Calculated properties

DFT (PBEsol) gives CsRbInBr5 in Pmmm an electron effective mass of 0.45 m0.
r2SCAN meta-GGA predicts that Ca2AlGa3B4O14 in R3 has an electron effective mass of 0.60 m0.
AK13 predicts that Rb₂BaCd₂SeS₃ in Cm has an electron effective mass of 0.72 m0.
HSE06+D3(BJ) predicts that a sheet of TiGeTe4 in Cmc21 (1 layer) has an electron effective mass of 0.28 m0.